PBEsol run on Si: silicon with 1 C and 3 O added, and 1 Si removed, structure ba9895 finished: energy relative to the starting structure = -0.36 eV